{"formula": "Mn substituting for Al at the coincidence interface of Al-terminated θ-CuAl2(001) with two sheets of graphene", "case": "ground-state site, one solute per 1.08 nm², 3:20 surface-cell ratio, relative rotation 15°, graphene under 3.5% and -0.4% strain", "xc": "r²SCAN+rVV10", "remark": "an idealized interface, with no sites tried inside the graphene", "r_min(Mn–Cu) measured from the solute [Å]": 2.58, "r_min(Mn–Al) measured from the solute [Å]": 2.66, "Hirshfeld magnetic moment of the Mn solute [Bohr magnetons]": 3.74, "atomic volume of the Mn solute (Voronoi) [Å³]": 15.0}